DFT results

DFT (PBEsol) run on MoSi2-type Au2Al (I4/mmm) finished: atomic volume = 16.1 Å³ per atom
DFT (PBEsol) run on Ir3Sn (Pm-3m) finished: atomic volume = 15.2 Å³ per atom